First-principles data

r2SCAN gives the (21-30) surface of TbPt3Zn2 (space group P63/mmc) a surface energy of 1.53 J m⁻².

r²SCAN+rVV10 gives the wurtzite-stannite CdGeLi₂S₄ (120) surface a surface energy of 0.43 J m⁻².